DFT results

Task: estimate the GGA-PBE result for Hf3SiO8 (Immm) (-1.6% uniaxial strain along [010]).
Answer: energy relative to the unstrained cell 4.170 meV/atom and uniaxial stress, positive in tension -7.035 GPa

Q: What does LAK give for Si2CGe (P-4m2) (-1% uniaxial strain along [110])?
A: The energy relative to the unstrained cell is 1.077 meV/atom and the uniaxial stress, positive in tension is -2.088 GPa.

Task: estimate the optB86b-vdW result for CuAl5 (P-3m1) (-1.5% uniaxial strain along [0001]) (remark: doubtful).
Answer: energy relative to the unstrained cell 2.093 meV/atom

Task: estimate the rigid-ion Morse (force field) result for tetragonal rutile stannic oxide (-1% biaxial strain in the (001) plane).
Answer: energy relative to the unstrained cell 3.084 meV/atom and mean in-plane stress, positive in tension -4.201 GPa

Q: What does GGA-PBEsol give for MgHgSe2 (P3m1) (-2.25% uniaxial strain along [1-100], other dimensions held)?
A: The energy relative to the unstrained cell is 3.130 meV/atom and the uniaxial stress, positive in tension is -1.593 GPa.

Task: estimate the GGA-PBEsol result for Al3GaSb2As2 (Cmm2) (+3.6% biaxial strain in the (001) plane, other dimensions held).
Answer: energy relative to the unstrained cell 26.26 meV/atom and mean in-plane stress, positive in tension 4.222 GPa

Q: What does PET-OMAD-S (machine-learned potential) give for WMo2 (C2/m) (+1% biaxial strain in the (001) plane)?
A: The energy relative to the unstrained cell is 3.783 meV/atom and the mean in-plane stress, positive in tension is 3.846 GPa.

Task: estimate the MEAM (force field) result for Co6Pd (C2/m) (-2.4% biaxial strain in the (001) plane).
Answer: energy relative to the unstrained cell 15.61 meV/atom and mean in-plane stress, positive in tension -8.757 GPa